Simulation summary

GeMo3Nb3Si in R3 was studied in PET-OMAD-S (machine-learned potential), where its VRH shear modulus G equals 97.07 GPa, its E_VRH equals 250.2 GPa, its c11 equals 323.7 GPa, its c12 equals 129.8 GPa, its c13 equals 140.1 GPa and its c33 equals 311.5 GPa.
BrCa3Cl2P in P4/mmm was studied in PET-MAD-S 1.6+D3(BJ) (machine-learned potential), where its VRH shear modulus G equals 29.62 GPa, its E_VRH equals 71.85 GPa, its c11 equals 99.60 GPa, its c12 equals 10.01 GPa, its c13 equals 12.15 GPa and its c33 equals 107.8 GPa.
RbRhS2 in R-3m was studied in DFT (r2SCAN), where its VRH shear modulus G equals 39.35 GPa, its E_VRH equals 99.71 GPa, its c11 equals 149.8 GPa, its c12 equals 44.33 GPa and its c13 equals 41.97 GPa.
magnesium copper tungsten nitride (MgCu2WN4) in I-42m was studied in PET-MAD-S 1.6 (machine-learned potential), where its VRH shear modulus G equals 44.01 GPa, its E_VRH equals 119.9 GPa, its c11 equals 203.5 GPa, its c12 equals 131.2 GPa, its c13 equals 126.7 GPa and its c33 equals 151.9 GPa.
Within DFT (PBEsol), WPt5 intermetallic in P4/mmm (cell parameters taken from CrPt5) is found to have a VRH shear modulus G of 121.0 GPa, an E_VRH of 327.8 GPa, a c11 of 602.8 GPa, a c12 of 204.7 GPa, a c13 of 312.5 GPa and a c33 of 511.9 GPa.
Within PET-MAD-S 1.6 (machine-learned potential), HgCd4S3Se2 in Imm2 is found to have a VRH shear modulus G of 14.63 GPa, an E_VRH of 40.25 GPa, a Poisson's ratio νH in the Hill approximation of 0.376, a polycrystalline P-wave velocity of 3.627 km/s, a vt (polycrystal) of 1.618 km/s and a θD from the mean sound velocity of 181.4 K.
Within MACE-MPA-0 (machine-learned potential), CrCo2Ni9 intermetallic in P4/mmm is found to have a VRH shear modulus G of 108.6 GPa, an E_VRH of 278.5 GPa, a c11 of 312.3 GPa, a c12 of 165.9 GPa, a c13 of 161.1 GPa and a c33 of 311.8 GPa.
Within PET-MAD-S 1.6 (machine-learned potential), PdHgIn4 intermetallic in Fd-3m is found to have a VRH shear modulus G of 17.30 GPa, an E_VRH of 47.28 GPa, a frequency of the highest optical mode at Γ in the computed cell of 164.9 cm⁻¹, a ΔE relative to the P4/mmm configuration of 3.573 meV atom⁻¹, a Poisson's ratio νH in the Hill approximation of 0.366 and a polycrystalline P-wave velocity of 3.048 km/s.
Fe2CoNi8 intermetallic in C2/m was studied in SevenNet-l3i5 (machine-learned potential), where its VRH shear modulus G equals 77.29 GPa, its E_VRH equals 201.2 GPa, its Poisson's ratio νH in the Hill approximation equals 0.301, its polycrystalline P-wave velocity equals 5.533 km/s, its vt (polycrystal) equals 2.950 km/s and its θD from the mean sound velocity equals 442.8 K.
Within SevenNet-l3i5+D3(BJ) (machine-learned potential), tin hafnium oxide (Sn3HfO8) in C222 is found to have a VRH shear modulus G of 44.28 GPa, an E_VRH of 121.3 GPa, a Poisson's ratio νH in the Hill approximation of 0.370, a polycrystalline P-wave velocity of 5.721 km/s, a vt (polycrystal) of 2.600 km/s and a θD from the mean sound velocity of 362.1 K.
HfTiCoIn intermetallic in P4mm was studied in PET-OMat-S (machine-learned potential), where its VRH shear modulus G equals 24.11 GPa, its E_VRH equals 67.58 GPa, its c11 equals 160.9 GPa, its c12 equals 79.47 GPa, its c13 equals 106.2 GPa and its c33 equals 125.7 GPa.
Within EAM (force field), Fe5Co4Ni intermetallic in P4/mmm is found to have a VRH shear modulus G of 62.73 GPa, an E_VRH of 168.0 GPa, a c11 of 203.1 GPa, a c12 of 160.1 GPa, a c13 of 160.1 GPa and a c33 of 203.0 GPa.
Within rigid-ion Morse (force field), zinc chromium aluminum oxide (Zn2CrAl3O8) in R-3m is found to have a VRH shear modulus G of 86.00 GPa, an E_VRH of 228.0 GPa, a c11 of 348.9 GPa, a c12 of 159.0 GPa, a c13 of 137.6 GPa and a c33 of 395.9 GPa.
Within DFT (PBEsol), manganese platinum antimonide (MnPt5Sb) in P4/mmm is found to have a VRH shear modulus G of 76.58 GPa, an E_VRH of 204.4 GPa, a c11 of 282.5 GPa, a c12 of 170.3 GPa, a c13 of 167.6 GPa and a c33 of 279.9 GPa.
Mg2ZrSiO6 in R3 was studied in MACE-MPA-0 (machine-learned potential), where its VRH shear modulus G equals 98.03 GPa, its E_VRH equals 249.1 GPa, its c11 equals 325.4 GPa, its c12 equals 120.0 GPa, its c13 equals 109.6 GPa and its c33 equals 300.2 GPa.
antifluorite Li2S was studied in PBEsol+D3, where its VRH shear modulus G equals 35.53 GPa, its E_VRH equals 85.04 GPa, its c11 equals 93.85 GPa, its c12 equals 23.14 GPa and its c44 equals 35.65 GPa.
Within MACE-MPA-0 (machine-learned potential), magnesium zirconium lead oxide (Mg2ZrPbO6) in R3 (cell parameters taken from Mg2ZrSnO6) is found to have a VRH shear modulus G of 76.14 GPa, an E_VRH of 197.9 GPa, a c11 of 277.9 GPa, a c12 of 127.8 GPa, a c13 of 108.7 GPa and a c33 of 240.6 GPa.
Within SevenNet-l3i5 (machine-learned potential), Fe2Pd3Ni3 intermetallic in Pmmm is found to have a VRH shear modulus G of 57.39 GPa, an E_VRH of 154.7 GPa, a Poisson's ratio νH in the Hill approximation of 0.348, a polycrystalline P-wave velocity of 5.037 km/s, a vt (polycrystal) of 2.432 km/s and a θD from the mean sound velocity of 346.3 K.
magnesium aluminum bismuth oxide (Mg2AlBiO6) in R3 was studied in MACE-MPA-0 (machine-learned potential), where its VRH shear modulus G equals 84.33 GPa, its E_VRH equals 215.7 GPa, its c11 equals 289.5 GPa, its c12 equals 114.2 GPa, its c13 equals 97.68 GPa and its c33 equals 268.4 GPa.
Within DFT (PBEsol), K2HgCl4 in C2/m is found to have a VRH shear modulus G of 8.38 GPa, an E_VRH of 21.96 GPa, a Poisson's ratio νH in the Hill approximation of 0.310, a polycrystalline P-wave velocity of 2.952 km/s and a vt (polycrystal) of 1.548 km/s.
Within SevenNet-0 (machine-learned potential), tungsten boride (W2B3) in Imm2 is found to have a VRH shear modulus G of 74.53 GPa, an E_VRH of 205.1 GPa, a Poisson's ratio νH in the Hill approximation of 0.376, a polycrystalline P-wave velocity of 5.297 km/s, a vt (polycrystal) of 2.363 km/s and a θD from the mean sound velocity of 369.0 K.
AsB8P3Sb4 in C2 was studied in PET-OMAD-S (machine-learned potential), where its VRH shear modulus G equals 94.15 GPa, its E_VRH equals 226.9 GPa, its Poisson's ratio νH in the Hill approximation equals 0.205, its empirical-model Hv equals 14.22 GPa, its polycrystalline P-wave velocity equals 6.933 km/s and its vt (polycrystal) equals 4.223 km/s.
BaSrSe2O8 in P-3m1 was studied in SevenNet-0 (machine-learned potential), where its VRH shear modulus G equals 14.19 GPa, its E_VRH equals 38.35 GPa, its c11 equals 65.65 GPa, its c12 equals 36.03 GPa, its c13 equals 29.82 GPa and its c33 equals 64.44 GPa.
TiGa7 intermetallic in Fm-3m (cell parameters taken from TiAl7) was studied in SevenNet-l3i5 (machine-learned potential), where its VRH shear modulus G equals 12.15 GPa, its E_VRH equals 34.98 GPa, its c11 equals 113.1 GPa, its c12 equals 87.19 GPa, its c44 equals 11.64 GPa and its Poisson's ratio νH in the Hill approximation equals 0.439.